When AlB5N6 (space group P3m1) (-1% uniaxial strain along [1-100]) is calculated with PBE+D3, the calculated band gap is 3.12 eV. We ran DFT-LDA on CuRhP (space group P-62m) (cell parameters taken from CuCoP) and found that its calculated band gap is 0.00 eV.